{"compound": "hydroxylated (-111) surface of monoclinic HfO2 with 2.3 terminal and 2.3 bridging OH groups per nm²", "system": "surface Hf atom (bonded to 6 O, and to F of the adsorbate; 1.9 Å below the adsorbate-free surface's top heavy atom) beside intact adsorbed CH2F2, surface coverage 0.76 nm⁻²", "method": "r2SCAN ΔSCF on r2SCAN+rVV10 geometries", "remark": "its lab check passed, but had no case like this; less sure for a transition metal in a compound", "XPS chemical shift of Hf 4f7/2 from the substrate component [eV]": 0.23, "Hf 4f7/2 XPS shift due to initial-state effects, measured from the substrate's own peak [eV]": 0.14, "final-state term of ΔEB(Hf 4f7/2) relative to the substrate peak [eV]": 0.09}
{"compound": "fully H-terminated diamond(111), one H per top-layer C", "system": "Hf atom (in Cl3Hf; bonded to 3 Cl, and to C of the surface) of the adsorbed product of the step C-H* + HfCl4 → C-HfCl3* + HCl, surface coverage 1.14 nm⁻²", "method": "HSE06 ΔSCF on r2SCAN+rVV10 geometries", "remark": "not checked against measurements; the product may have lower forms; less sure, as electrons probably drifted into a level that the hole pulls down; less sure for a transition metal in a compound", "shift in Hf 4f7/2 core ionisation energy relative to hafnium attached to 4 Cl in HfCl4 gas [eV]": -2.71}
{"compound": "F/Si(100)-(2×1) (1 ML, one F per dimer atom)", "system": "Hf atom (bonded to 3 N and 5 C, and to F of the surface) of intact adsorbed HfCp(NMe2)3, surface coverage 0.85 nm⁻²", "method": "HSE06 ΔSCF on r2SCAN+rVV10 geometries", "remark": "not checked against measurements; partly dissociated, with a bond stretched by over 18%; at best metastable, as a reacted form is lower; less sure for a transition metal in a compound", "Hf 4f7/2 binding energy shift with respect to Hf coordinated by 3 N and 5 C in gas-phase CpHf(NMe2)3 [eV]": 1.51}
{"compound": "α-cristobalite SiO2(101) with 2.4 OSiMe3 and 2.4 OH per nm²", "system": "Hf atom (in a molecule with no bond to the surface; bonded to 4 O) of intact adsorbed Hf(OMe)4, coverage 0.61 per nm²", "method": "HSE06 ΔSCF on r2SCAN+rVV10 geometries", "remark": "not checked against measurements; one of several forms of this termination; less sure for a transition metal in a compound", "core-level Hf 4f7/2 binding-energy shift relative to Hf bonded to 4 O in gaseous Hf(OMe)4 [eV]": -0.36}